Calculated properties

Compound & Space group & System & Theory & Isotropic part of the surface stress tensor (positive for tension) [N/m] \\
\hline
EuSi2 & I41/amd & (001) facet, a half layer of Si termination above a half layer of Si and Eu & r2SCAN & 2.5 \\
AgCu2SbS4 & I-42m & (101) facet, a half layer of Ag termination above S & r2SCAN & -0.5 \\
SmRh3B & Pm-3m & (111) surface, ending in half a plane of B over SmRh3 & r2SCAN & 2.0 \\
half-Heusler TiPtSn & - & (110) facet, TiPtSn termination above TiPtSn & r2SCAN & 1.9 \\
K3P & P63/mmc & (10-10) surface, ending in half a plane of K over K2P & r²SCAN+rVV10 & 0.6 \\
GdPdSb & P63mc & (10-10) surface, ending in PdSb over 2 Gd & r2SCAN & 1.0 \\
C10H8CdClN3O2 & P-1 & (010) facet, Cl termination above 2 H & r²SCAN+rVV10 & -0.1 \\
Ca2Bi2O5 & P-1 & (100) facet, Bi termination above O & r2SCAN & 0.5 \\